Calculated properties

When an O atom (bonded to 2 In and 1 Ga at 1.84 to 2.14 Å) in low-density amorphous structure of InGaZnO4 at 5.24 grams per cubic centimetre (sample 7, generated by quenching, no defect introduced) is calculated with HSE06 on r2SCAN geometries (remark: such values missed their lab check; a learned potential made the glass), the ¹⁷O C_Q is 5.28 MHz.